Calculated properties

SiO2 (Cmcm) | DFT-r2SCAN | convex hull distance ΔE_hull 22 meV/atom | cohesion energy 6.45 eV per atom | density ρ 1.88 g cm⁻³; vs experimental value: SiO2 (hexagonal): density = 2650 kg/m³ (298 K); SiO2 (α-quartz, P3121): cohesive energy = 6.3861 eV per atom (0 K)
PbCuIrO5 (C2/c) | DFT-HSE06 | max abs(m) in Cu atomic spheres 0.70 μ_B | max abs(m) in Ir atomic spheres 0.69 μ_B
Cs3BaNi2F9 (P-3m1) | r2SCAN+U | calculated direct gap Eg^dir 5.35 eV
Cu2PS4 (I-42m) | DFT-r2SCAN | saturation magnetisation μ_0M_s 0.073 T | DOS spin polarization at EF -64 %
GaSnF5 (Immm) | DFT-r2SCAN | electron density-of-states effective mass 1.0 m_0 | effective density of states in the conduction band at 300 K 2.6e+19 cm^-3 | energy offset of the second conduction band from the first 1.73 eV | hole effective mass mp* 2.1 m_0 | density-of-states mass md* for holes 5.0 m_0 | Nv at 300 K 2.8e+20 cm^-3
La2Zn2In (P4/mbm) | DFT-r2SCAN | compression modulus 53 GPa
CsCl-type CsBr (Pm-3m) | r2SCAN+rVV10 | mean atomic volume 38.7 Å^3/atom
La2Pd3Zn4Sn (P-4m2) | DFT-r2SCAN (remark: metallic, and in good metals electrons carry most of the heat) | Pugh's ratio B/G 4.89 | speed of longitudinal sound waves 3.83 km/s | shear-wave speed cs 1.53 km/s | Debye velocity 1.74 km/s | Debye temperature 190 K | glass limit of κ_lat 0.52 W/mK